Calculated properties

Compound  Space group  Functional  Remark  Result
La$_{4}$GeC$_{4}$  I-42d  a learned potential, on a structure that the potential relaxed and DFT didn't  -  volume after relaxation with a machine-learning interatomic potential instead of DFT 19.63 A^3/atom; ΔE$_{f}$ with both energy and relaxation from an ML potential instead of DFT -0.430 eV/atom; MLIP energy above competing phases (MLIP-relaxed structure, no DFT relaxation) 21 meV/atom
Tl$_{2}$NiSe$_{2}$  Pbam  r2SCAN+rVV10  -  volume 23.9 A^3/atom
Hf2Ti2Nb3H  I-4m2  r²SCAN  -  E$_{form}$ -0.02 eV/atom
CsAcAu$_{2}$Hg$_{2}$  P-3m1  r²SCAN  -  volume 32.6 A^3/atom
M'-type YTaO$_{4}$  -  HSE06, on the structure from r2SCAN, of the electrons alone, at long wavelengths  -  optical birefringence from the HSE06 hybrid functional 0.084; refractive index n (HSE06) 2.020
IrTeI  C2/m  r2SCAN+rVV10  -  density 8.84 g cm⁻³; energy relative to competing phases 41 meV/atom; cohesive energy 4.07 eV/atom
BaP$_{2}$O$_{6}$  Pna2$_{1}$  at 0 K, r2SCAN  -  largest clamped electro-optic coefficient 0.36 pm/V; n³r^S in the optimum orientation 1.6 pm/V; maximum clamped EO figure of merit n³r/ε$_{r}$ (ε$_{r}$ in the field direction) 0.21 pm/V
BaBi$_{2}$Sb$_{2}$O$_{9}$  I4/mmm  r²SCAN  -  density 8.19 g cm⁻³; energy relative to competing phases 94 meV/atom; cohesive energy 4.36 eV/atom
LiTlMg$_{2}$Te$_{3}$  P3m1  G0W0 with the Wannier-Mott model (from r2SCAN)  with the Wannier-Mott model standing in for that equation, estimated for the indirect exciton, with the direct one at 3.25 eV  computed optical energy gap from BSE on top of G0W0 2.75 eV
LiBiI$_{4}$  P2/c  r2SCAN+rVV10, averaged at 300 K  -  average effective mass of holes 1.76 m_0
HfMo8Ga  R-3m  r²SCAN  -  density 10.58 g cm⁻³; energy relative to competing phases 70 meV/atom; cohesive energy 5.48 eV/atom; Fermi-level density of states 0.70 per eV per atom
Li2Hg3PbBi4  P4/mmm  r2SCAN+rVV10  -  width of the energy window where the principal components of Re ε differ in sign 0.00 eV; CIELAB chroma 3; L* 95; a* 0.00; b* component in CIE L*a*b* color space 3; lowest principal plasma energy 4.91 eV